DFT results

MoOCl4 adsorbed on a full inhibitor layer of aniline (bound by aniline → C6H6N* + ½ H2; 2.6 per nm²), less one molecule per cell, on pristine Mo(110) (1.54 nm² cell) was studied in transition-state theory on optB88-vdW//r2SCAN+rVV10 (remark: not checked against measurements; with estimated vibrations), where its Arrhenius activation energy of molecular desorption (400 °C) equals 5.43 eV, its log10 of the rate constant of molecular desorption in s⁻¹ (250 °C) equals -34.8, its log10 of the rate constant of molecular desorption in s⁻¹ (400 °C) equals -23.1 and its log10 of the rate constant of molecular desorption in s⁻¹ (550 °C) equals -15.7.

Within transition-state theory on rev-vdW-DF2//r2SCAN+rVV10, bis(ethylcyclopentadienyl)ruthenium adsorbed on a full inhibitor layer of butylamine (bound by BuNH2 → C4H10N* + ½ H2; 2.5 per nm²), less one molecule per cell, on pristine Ru(0001) (1.57 nm² cell) (remark: not checked against measurements; with estimated vibrations) is found to have a Arrhenius activation energy of molecular desorption (250 °C) of 1.41 eV, a log10 of the rate constant of molecular desorption in s⁻¹ (150 °C) of 1.6, a log10 of the rate constant of molecular desorption in s⁻¹ (250 °C) of 4.9 and a log10 of the rate constant of molecular desorption in s⁻¹ (350 °C) of 7.1.

Benzotriazole adsorbed on methyl-functionalized amorphous SiO2 (model of SiOCH) with 2.8 Si-CH3/nm² and 1.4 OH/nm² (1.45 nm² cell) was studied in transition-state theory on r2SCAN+rVV10 (remark: not checked against measurements; one patch of a glass that a learned potential made; the slab may have a lower form), where its Arrhenius activation energy of molecular desorption (250 °C) equals 0.84 eV, its log10 of the prefactor of molecular desorption in s⁻¹ (250 °C) equals 17.7, its log10 of the rate constant of molecular desorption in s⁻¹ (150 °C) equals 7.6, its log10 of the rate constant of molecular desorption in s⁻¹ (250 °C) equals 9.6, its log10 of the rate constant of molecular desorption in s⁻¹ (350 °C) equals 10.9 and its log10 of the rate constant of molecular desorption in s⁻¹ (450 °C) equals 11.8.

HfCl4 adsorbed on a full inhibitor layer of bis(dimethylamino)dimethylsilane (bound by SiMe2(NMe2)2 → SiC4H12N* + C2H6N*; 1.3 per nm²), less one molecule per cell, on bare C54-TiSi2(001) (1.57 nm² cell) was studied in transition-state theory on optB88-vdW//r2SCAN+rVV10 (remark: not checked against measurements; its electronic state is in doubt; the slab has a lower form; with estimated vibrations), where its Arrhenius activation energy of molecular desorption (250 °C) equals 3.63 eV, its log10 of the rate constant of molecular desorption in s⁻¹ (150 °C) equals -25.6, its log10 of the rate constant of molecular desorption in s⁻¹ (250 °C) equals -17.3 and its log10 of the rate constant of molecular desorption in s⁻¹ (350 °C) equals -11.7.

(cyclopentadienyl)trimethoxohafnium adsorbed on a full inhibitor layer of (dimethylamino)trimethylsilane (bound by SiMe3(NMe2) → SiC5H14N* + ½ H2; 2.0 per nm²) on pristine W(110) (1.48 nm² cell) was studied in transition-state theory on optB88-vdW//r2SCAN+rVV10 (remark: not checked against measurements; with estimated vibrations), where its Arrhenius activation energy of molecular desorption (250 °C) equals 0.80 eV, its log10 of the rate constant of molecular desorption in s⁻¹ (150 °C) equals 8.8, its log10 of the rate constant of molecular desorption in s⁻¹ (250 °C) equals 10.6 and its log10 of the rate constant of molecular desorption in s⁻¹ (350 °C) equals 11.9.

Within transition-state theory on HSE06-D3(BJ)//r2SCAN+rVV10, dimethylbis(methylcyclopentadienyl)hafnium adsorbed on a full inhibitor layer of bis(dimethylamino)dimethylsilane (bound by SiMe2(NMe2)2 + H* → SiC4H12N* + C2H7N; 1.7 per nm²), less one molecule per cell, on amorphous HfO2 film surface with an areal OH density of 6.7/nm² (1.19 nm² cell) (remark: not checked against measurements; one patch of a glass that a learned potential made; with estimated vibrations) is found to have a Arrhenius activation energy of molecular desorption (250 °C) of 1.50 eV, a log10 of the rate constant of molecular desorption in s⁻¹ (150 °C) of 0.5, a log10 of the rate constant of molecular desorption in s⁻¹ (250 °C) of 3.9 and a log10 of the rate constant of molecular desorption in s⁻¹ (350 °C) of 6.2.

(ethylcyclopentadienyl)(pyrrolyl)ruthenium adsorbed on a full inhibitor layer of acetic acid (bound by AcOH + NH2* → C2H3O2* + NH3; 4.3 per nm²), less one molecule per cell, on a-Si3N4 surface bearing 4.3 NH2 groups and 4.3 NH groups per nm² (1.16 nm² cell) was studied in transition-state theory on rev-vdW-DF2//r2SCAN+rVV10 (remark: not checked against measurements; one patch of a glass that a learned potential made; the slab has a lower form; with estimated vibrations), where its Arrhenius activation energy of molecular desorption (250 °C) equals 0.79 eV, its log10 of the rate constant of molecular desorption in s⁻¹ (150 °C) equals 8.5, its log10 of the rate constant of molecular desorption in s⁻¹ (250 °C) equals 10.3 and its log10 of the rate constant of molecular desorption in s⁻¹ (350 °C) equals 11.5.

Acetic acid adsorbed on amorphous Al2O3 with 7.2 OH per nm² (1.11 nm² cell) was studied in transition-state theory on optB88-vdW//r2SCAN+rVV10 (remark: not checked against measurements; includes a surface proton's move; one patch of a glass that a learned potential made; the slab has a lower form), where its Arrhenius activation energy of molecular desorption (250 °C) equals 1.36 eV, its log10 of the rate constant of molecular desorption in s⁻¹ (150 °C) equals 2.2, its log10 of the rate constant of molecular desorption in s⁻¹ (250 °C) equals 5.3, its log10 of the rate constant of molecular desorption in s⁻¹ (350 °C) equals 7.4 and its log10 of the rate constant of molecular desorption in s⁻¹ (450 °C) equals 8.9.

Within transition-state theory on r2SCAN+rVV10, tricarbonyl(1,3-cyclohexadiene)ruthenium adsorbed on a full inhibitor layer of bis(dimethylamino)dimethylsilane (bound by SiMe2(NMe2)2 → SiC4H12N* + C2H6N*; 1.1 per nm²), less one molecule per cell, on pristine TiN(100) (1.78 nm² cell) (remark: not checked against measurements; with estimated vibrations) is found to have a Arrhenius activation energy of molecular desorption (250 °C) of 1.10 eV, a log10 of the prefactor of molecular desorption in s⁻¹ (250 °C) of 19.2, a log10 of the rate constant of molecular desorption in s⁻¹ (150 °C) of 6.0, a log10 of the rate constant of molecular desorption in s⁻¹ (250 °C) of 8.6 and a log10 of the rate constant of molecular desorption in s⁻¹ (350 °C) of 10.2.

MoCl5 adsorbed on a full inhibitor layer of ethanol (bound by EtOH + OH* → C2H5O* + H2O; 3.4 per nm²), less one molecule per cell, on native oxide of molybdenum, modeled as amorphous MoO3 with 4.1 OH per nm² (1.46 nm² cell) was studied in transition-state theory on HSE06-D3(BJ)//r2SCAN+rVV10 (remark: not checked against measurements; one patch of a glass that a learned potential made; with estimated vibrations), where its Arrhenius activation energy of molecular desorption (400 °C) equals 1.25 eV, its log10 of the rate constant of molecular desorption in s⁻¹ (250 °C) equals 6.4, its log10 of the rate constant of molecular desorption in s⁻¹ (400 °C) equals 9.1 and its log10 of the rate constant of molecular desorption in s⁻¹ (550 °C) equals 10.8.